{"formula": "B segregated to the Σ3(110) twist grain boundary of bcc Mo", "case": "one solute per 0.84 nm² of boundary area", "xc": "r2SCAN meta-GGA", "remark": "only its sign was checked against measurements", "Rice-Wang change in the work of separation per solute atom (negative if embrittling) (solute at its most stable site on either fracture surface) [eV]": -0.45, "change in the work of separation per area (solute at its most stable site on either fracture surface) [J/m²]": -0.09}
{"formula": "Ag at a Σ = 13 (320)[001] symmetric tilt GB in face-centred cubic Cu", "case": "one solute per 0.69 nm² of boundary area", "xc": "r2SCAN meta-GGA", "remark": "only its sign was checked against measurements", "Rice-Wang change in the work of separation per solute atom (negative if embrittling) (solute left where the cleavage finds it) [eV]": -0.11, "change in the work of separation per area (solute left where the cleavage finds it) [J/m²]": -0.03}
{"formula": "Mo substituting for Ni at the Σ3 (112)[1-10] symmetric tilt grain boundary in CsCl-type NiAl", "case": "one solute atom per 0.80 nm²", "xc": "r2SCAN meta-GGA", "remark": "not checked against measurements", "Rice-Wang change in the work of separation per solute atom (negative if embrittling) (solute at its most stable site on either fracture surface) [eV]": 0.10, "change in the work of separation per area (solute at its most stable site on either fracture surface) [J/m²]": 0.02, "free-surface segregation energy from a substitutional site in bulk NiAl (negative if bound) (solute at its most stable site on either fracture surface) [eV]": -0.33}
{"formula": "Sn impurity at the Σ7 (21-30)[0001] symmetric tilt grain boundary in hexagonal close-packed Ru", "case": "one solute per 0.61 nm² of boundary area", "xc": "RPBE", "remark": "only its sign in r2SCAN was checked against measurements; the host has moments that may be an artifact", "Rice-Wang change in the work of separation per solute atom (negative if embrittling) (solute left where the cleavage finds it) [eV]": -0.69}